DFT results

| crystal | symmetry | theory | minimum optical phonon frequency ω_min at the Γ point (imaginary modes negative) [cm^-1] |
|---|---|---|---|
| Ba4Mg2BiAsSb2 | Pm | HSE12s+SOC | 38.87 |